AlGa$_{2}$P$_{2}$Sb (space group Imm2); BEEF-vdW (remark: doubtful); hole mass (harmonic mean over directions) 0.168 m_e